First-principles data

perovskite-type SrHfO₃ in which calcium replaces 6 of the strontium atoms in 8 formula units, space group P21/m, single quasi-random configuration, relaxed stress-free cell
functional: r2SCAN+rVV10
remark: not checked against measurements
O character of the VBM: 0.94
Hf character of the VBM: 0.05
Hf contribution to the conduction band minimum: 0.84
O contribution to the conduction band minimum: 0.07
Ca contribution to the conduction band minimum: 0.06

non-crystalline HfO₂ with 6.7 surface OH groups per square nanometer, MoO2Cl2 adsorbed on a full inhibitor layer of butanethiol (bound by BuSH + OH* → C4H9S* + H2O; 3.3 per nm²), surface cell area 1.19 nm²
functional: r2SCAN+rVV10
remark: not checked against measurements; includes a rearrangement of the surface; one patch of a glass that a learned potential made
adsorption energy for molecular (undissociated) adsorption, negative if favorable: -1.25 eV

low-density a-InGaZnO₄ model with ρ = 5.24 g·cm⁻³, In atom (bonded to 5 O; to 4 O without the defect; 3.98 Å from the defect) at an O vacancy (charge 0; the missing O was bonded to 1 In and 2 Zn; nearest metals Zn at 1.6 Å, In at 1.8 Å, Zn at 2.1 Å, Zn at 3.8 Å and In at 4.0 Å)
functional: LAK on r2SCAN geometries
remark: such values missed their lab check, which had only other elements; a learned potential made the glass
C_Q(¹¹⁵In): 185 MHz

cubic diamond (carbon), substitutional nickel atom (Ni_C), μ_tot(q = +1) = 1 μB, μ_tot(q = 0) = 2 μB
functional: HISS
remark: the spin is unsure; such barriers missed their lab check, and real ones can be far lower
Marcus-theory energy barrier to hole capture, initial charge 0: 1.88 eV

a-InZnO (In:Zn = 1:5), O atom (neighbours Zn at 1.90 Å (which has 4 O), Zn at 2.00 Å (4 O), Zn at 2.00 Å (3 O), In at 2.37 Å (6 O); 3.14 Å from the defect) at interstitial H (charge -1; as H on metal; nearest metals Zn at 1.7 Å, Zn at 1.9 Å, Zn at 2.3 Å, Zn at 2.6 Å and Zn at 3.1 Å)
functional: r²SCAN
remark: not checked against measurements; a learned potential made the glass; usually not the lowest form at this charge; without the cell's charged background, about 0.2 eV higher per unit of positive charge; with the core hole its sign may differ
initial-state O 1s binding energy relative to the average for oxygen in the defect-free film: 0.19 eV
defect-induced initial-state shift in the O 1s binding energy of the same atom: 0.30 eV

amorphous WO₃, OH coverage 4.1 nm⁻² (native WOx model), reaction O-H* + Ru(acac)3 → O-Ru(acac)2* + Hacac (Ru(acac)3 = tris(acetylacetonato)ruthenium), surface cell area 1.46 nm²
functional: rev-vdW-DF2//r2SCAN+rVV10
remark: not checked against measurements; one patch of a glass that a learned potential made
reaction energy between isolated reactants and isolated products: -1.18 eV

the gas-phase dissociative ionization e⁻ + GaMe2(PH3) → GaMe2 + PH3⁺ + 2 e⁻
functional: B2GP-PLYP-D3(BJ)//ωB97X-D3(BJ)
remark: not checked against measurements
thermochemical threshold E_th(0 K): 10.00 eV

interstitial O in amorphous In-Ga-Zn-O with an In:Ga:Zn atomic ratio of 1:1:2, peroxide-type site, coordination in charge state 0: O_a (Zn 2.01 Å, In 2.17 Å), O_b (Zn 1.97 Å, In 2.29 Å)
functional: HISS
remark: a learned potential made the glass; not checked against measurements, and a related check on crystals missed; one site in one model; includes a lasting rearrangement of the glass
(2-/0) thermodynamic transition level below the conduction band edge: 1.21 eV
(2-/0) thermodynamic transition level above the valence band edge: 2.21 eV